We ran DFT-PBE on LaNi4B (P6/mmm) and found that its density is 8.06 g/cm³, its energy above competing phases is -15 meV/atom, its cohesive energy is 5.33 eV/atom and its states at Fermi level is 0.43 per eV per atom. We ran DFT-r2SCAN on Th2Pd5In4 (R3m) and found that its density is 10.13 g/cm³, its cohesive energy is 4.53 eV/atom and its states at Fermi level is 0.565 per eV per atom. When NaCu4S4 (P-3m1) is calculated with DFT-r2SCAN, the density is 4.39 g/cm³, the energy above competing phases is 53 meV/atom, the cohesive energy is 3.59 eV/atom and the states at Fermi level is 0.24 per eV per atom. We ran DFT-r2SCAN on Hf2ReCu (Fm-3m) and found that its density is 14.68 g/cm³, its cohesive energy is 6.34 eV/atom and its states at Fermi level is 0.59 per eV per atom. We ran DFT-r2SCAN on ScFeRhGe (F-43m) (non-spin-polarized) and found that its density is 8.31 g/cm³, its cohesive energy is 4.99 eV/atom and its states at Fermi level is 0.067 per eV per atom. We ran DFT-r2SCAN on silver selenide (Ag2Se) (Cmcm) (non-spin-polarized) and found that its density is 7.13 g/cm³. As measured, Ag2Se (α, orthorhombic, P212121) has a density of 8.25 g/cm³ (pycnometric). We ran DFT-r2SCAN on YCo2P2 (I4/mmm) and found that its density is 6.50 g/cm³, its cohesive energy is 5.10 eV/atom and its states at Fermi level is 0.396 per eV per atom. When Sc3CNCl2 (R3m) is calculated with r2SCAN+rVV10, the density is 3.45 g/cm³ and the cohesive energy is 5.90 eV/atom. When Li2ICl (P-4m2) is calculated with r2SCAN+rVV10, the density is 2.87 g/cm³, the energy above competing phases is 39 meV/atom and the cohesive energy is 3.21 eV/atom. When MgNi4As2 (P42/mnm) is calculated with DFT-r2SCAN, the density is 7.30 g/cm³, the energy above competing phases is 11 meV/atom, the cohesive energy is 4.05 eV/atom and the states at Fermi level is 0.50 per eV per atom. We ran DFT-r2SCAN on TlCr(SO4)2 (P-3m1) and found that its density is 4.15 g/cm³ and its cohesive energy is 4.46 eV/atom. We ran r2SCAN+U on CoSnAs2O6 (I-42d) and found that its density is 4.56 g/cm³ and its energy above competing phases is 48 meV/atom. We ran DFT-r2SCAN on Y12Ni5Si2 (Imm2) and found that its density is 5.14 g/cm³, its energy above competing phases is 53 meV/atom, its cohesive energy is 4.69 eV/atom and its states at Fermi level is 0.68 per eV per atom. When ScSbO4 (Cmmm) is calculated with DFT-PBE, the density is 5.21 g/cm³ and the cohesive energy is 5.50 eV/atom. When LiTcO(PO4) (Cmme) is calculated with DFT-r2SCAN, the density is 4.24 g/cm³, the energy above competing phases is 84 meV/atom and the cohesive energy is 5.26 eV/atom. We ran DFT-r2SCAN on La4O4(O2)F2 (Cmm2) and found that its density is 5.72 g/cm³ and its cohesive energy is 6.43 eV/atom.